Calculated properties

Calculations on the (1 0 0) surface plane of CaPtBi (F-43m) with r2SCAN+rVV10 yield a surface energy γ of 1.02 J m-2.

With HSE (32% exact exchange), we obtain for the Sn defect in Al40Ga6B2N48 (−1.5% strain) an energy of formation from the unstrained binaries of 103 meV per cation.

With the study of a defect (r2SCAN+rVV10, against HSE06's band edges), we obtain for an interstitial H atom (H_i) in Ca2BiF (P2_1/c) a formation energy of interstitial H⁺ with the Fermi level at the valence band maximum of 0.55 eV.

Calculations on NaBaHO (P4/mmm) with DFT-HSE06 yield a calculated smallest valence-to-conduction band separation at the same k-point of 3.42 eV.